First-principles data

ThPb3K2F12 in P-6 was studied in hybrid DFT (HSE06), where its calculated band gap equals 6.30 eV.
InCsSb4 in C2 was studied in hybrid DFT (HSE06), where its calculated band gap equals 1.55 eV.
SiTeSe in I212121 was studied in hybrid DFT (HSE06), where its calculated band gap equals 1.97 eV.
Rh2Al4O9 in P-3c1 was studied in hybrid DFT (HSE06), where its calculated band gap equals 3.82 eV.